Computed values

formula, space group, case, method, remark, result
single Zr atom adsorbed at a close-packed step of Cu(100), -, -, transition-state theory on r2SCAN+rVV10, "this method missed its lab check on barriers; the adatom is metastable, as it's lower once it enters or rearranges the surface", rate per path of descending the step by a hop (25 °C) 2.8e-08 s⁻¹; rate per path of descending the step by a hop (100 °C) 0.00031 s⁻¹; rate per path of descending the step by a hop (250 °C) 13 s⁻¹; rate per path of descending the step by a hop (400 °C) 4600 s⁻¹
4H-silicon carbide, P63mc, "nitrogen atom occupying a carbon lattice site complexed with a boron atom occupying a silicon lattice site, in its lowest form at each charge", HSE, not checked against measurements, lowest principal value of the elastic dipole (positive if it expands the crystal) (charge 0) -15.1 eV; middle principal value of the elastic dipole (positive if it expands the crystal) (charge 0) -15.1 eV; highest principal value of the elastic dipole (positive if it expands the crystal) (charge 0) -1.1 eV